DFT results

## lithium tetrachlorogallate (space group I$\bar{4}$, #82)
r2SCAN+rVV10 shifted to the HSE06 gap results
refractive index extrapolated to infinite wavelength: 1.67
clamped-ion dielectric permittivity ε(∞): 2.80
refractive index at a wavelength of 589 nm: 1.69
birefringence Δn at long wavelengths: 0.002
birefringence at 589 nm: 0.002
ν$_d$: 45

## SnVO$_4$ (tin vanadium oxide) (space group Cmmm, #65)
r2SCAN+U results
mean local plus induced spin moment per V atom: 1 Bohr magnetons

## SrIrAgGe (strontium iridium silver germanide) (space group P4/nmm, #129), recoil-free γ-ray resonance absorption by iridium-193
DFT (r2SCAN) results
Ir Mössbauer isomer shift with respect to iridium metal: -0.48 mm/s

## ScFeNiP$_2$ (scandium iron nickel phosphide) (space group I$\bar{4}$m2, #119)
DFT (r2SCAN) results
DOS at E$_F$: 0.36 per eV per atom

## CdGaICl$_4$ (space group C2/m, #12)
r2SCAN+rVV10 results
ΔH$_f$: -1.19 eV/atom

## intermetallic La$_3$RhPd$_2$In$_3$ (space group P$\bar{6}$2m, #189)
DFT (r2SCAN) results
principal EFG component V$_{zz}$ at the Pd site: 14.3 ×10²¹ V/m²
η$_Q$(Pd): 0.00
modulus of the palladium nuclear quadrupole coupling e²Qq/h: 228 MHz
position of the highest-frequency peak in the palladium NQR spectrum: 68.3 MHz
principal EFG component V$_{zz}$ at the In site: -3.32 ×10²¹ V/m²
η$_Q$(In): 0.84

## MnPtS$_4$ (manganese platinum sulfide) (space group C2/m, #12)
r2SCAN+SOC results
magnetic anisotropy constant K: 0.22 MJ/m³
MCA energy: 0.15 meV per magnetic atom

## Tl$_2$PuBr$_6$ (thallium plutonium bromide) (space group P$\bar{3}$1m, #162)
r2SCAN+rVV10 results
computed E$_g$^dir: 0.59 eV
computed band gap in the presence of spin-orbit coupling: 0.77 eV